First-principles data

With r²SCAN+rVV10, we obtain for C13H10CuN2O4 (P21, #4) a formation energy of -0.25 eV per atom. Calculations on Cd(H2PO4)2·2H2O (P21/c, #14) with r²SCAN+rVV10 yield a formation energy of -1.59 eV per atom. Calculations on Mg3Si4O10(O2) (Cc) with r²SCAN+rVV10 yield a formation energy of -2.83 eV per atom. Calculations on MgP4O11 (P21/c) with r2SCAN yield a formation energy of -2.40 eV per atom. Calculations on Pd4AuSe8 (F-43m, #216) with r2SCAN yield a formation energy of -0.26 eV per atom. With r2SCAN, we obtain for SrAcB12 (Fm-3m) a formation energy of -0.57 eV per atom. Calculations on Y (R-3m) with r2SCAN yield a formation energy of 0.02 eV per atom. Calculations on Ba2NiBi5 (I4mm) with r²SCAN+rVV10 yield a formation energy of -0.48 eV per atom. Calculations on Ba2AgZn4Si3 (P-4m2, #115) with r2SCAN yield a formation energy of -0.29 eV per atom. Calculations on ZrMn2C2 (P-3m1, #164) with r2SCAN yield a formation energy of -0.37 eV per atom. With r²SCAN+rVV10, we obtain for Na2AcPuSe4 (P2/m, #10) a formation energy of -1.87 eV per atom. Calculations on Y5ZnTe4 (I4/m, #87) with r²SCAN+rVV10 yield a formation energy of -1.35 eV per atom. With r²SCAN+rVV10, we obtain for Fr2TlBr3 (C2/m, #12) a formation energy of -1.59 eV per atom. With r²SCAN+rVV10, we obtain for CsBaAcBr6 (P-31c, #163) a formation energy of -2.26 eV per atom. Calculations on RbBiSnS3 (P21/m) with r²SCAN+rVV10 yield a formation energy of -0.76 eV per atom. With r2SCAN, we obtain for MgRhSb (Pnma, #62) a formation energy of -0.52 eV per atom.